Crystal & Symmetry & Theory & Volume [Å³ per atom] \\
\hline
Y$_2$Pd$_2$O$_5$ & P4$_2$/m, No. 84 & r²SCAN & 12.4 \\
La3Zn3As3N2 & Pmmn & r2SCAN+rVV10 & 20.4 \\